First-principles data

When BiTeS4 (C2) is calculated with r2SCAN+rVV10, the density is 4.74 g/cm³, the energy relative to competing phases is 56 meV per atom and the crystal binding energy relative to isolated atoms is 3.03 eV per atom. We ran r²SCAN on FeNbGe (Pnma) and found that its density is 8.31 g/cm³, its crystal binding energy relative to isolated atoms is 5.35 eV per atom and its DOS(E_F) is 0.47 per eV per atom. When Tc4MoW3Cu8O24 (R-3) is calculated with r2SCAN+U, the density is 7.55 g/cm³ and the energy relative to competing phases is 91 meV per atom. When MoLaS3 (Pnma) is calculated with r2SCAN+rVV10, the density is 5.55 g/cm³ and the crystal binding energy relative to isolated atoms is 5.57 eV per atom. We ran r²SCAN on VNbSrO6 (P212121) and found that its density is 4.81 g/cm³, its energy relative to competing phases is 38 meV per atom and its crystal binding energy relative to isolated atoms is 6.27 eV per atom. When Bi6SrRb (Fm-3m) is calculated with r2SCAN+rVV10, the density is 9.23 g/cm³, the crystal binding energy relative to isolated atoms is 2.56 eV per atom and the DOS(E_F) is 0.543 per eV per atom. We ran r²SCAN on Zn2BeO3 (P21) and found that its density is 5.26 g/cm³, its energy relative to competing phases is 38 meV per atom and its crystal binding energy relative to isolated atoms is 4.59 eV per atom. When IrNi2Cr (Pmmn) is calculated with r²SCAN, the density is 12.54 g/cm³, the energy relative to competing phases is 81 meV per atom, the crystal binding energy relative to isolated atoms is 5.02 eV per atom and the DOS(E_F) is 1.20 per eV per atom. When Ag2CuHf (P4mm) is calculated with r²SCAN, the density is 11.15 g/cm³, the crystal binding energy relative to isolated atoms is 4.05 eV per atom and the DOS(E_F) is 0.322 per eV per atom. We ran r2SCAN+rVV10 on Mn2VTe5 (C2/m) and found that its density is 6.37 g/cm³, its energy relative to competing phases is 24 meV per atom, its crystal binding energy relative to isolated atoms is 3.52 eV per atom and its DOS(E_F) is 0.35 per eV per atom. Experiment gives Co3B (Pnma) a density of 8.13 g/cm³ (orthorhombic). When Co3B (Pnma) is calculated with r²SCAN, the density is 8.43 g/cm³, the energy relative to competing phases is 36 meV per atom, the crystal binding energy relative to isolated atoms is 5.20 eV per atom and the DOS(E_F) is 0.78 per eV per atom. As measured, MgTe (phase not stated) has a cohesive energy of 2.86 eV per atom (heats of formation). As measured, MgTe (wurtzite, P63mc) has a density of 3.85 g/cm³. We ran r2SCAN+rVV10 on B8 MgTe and found that its density is 4.85 g/cm³ and its crystal binding energy relative to isolated atoms is 3.17 eV per atom.